crystal; symmetry; system; functional; remark; binding energy Eb (positive values indicate an attractive interaction) [eV]
iridium; Fm-3m, No. 225; complex of substitutional Ru_Ir with off-centre O_Ir, 108-site supercell, 4.30 Å apart, on lattice sites 4.72 Å apart, sharing 1 host neighbour, O beside 3 Ir; PBEsol on rescaled r2SCAN geometries; "the same calculation in r2SCAN missed its lab check on indium's pairs in Cu and Ag; may include binding to the vacancy beside O"; 0.023
aluminum; Fm-3m, No. 225; interstitial H-H pair, 108-site supercell, 4.00 Å apart, sharing no host neighbours, each H beside 4 Al; PBEsol on rescaled r2SCAN geometries; not checked against measurements; -0.003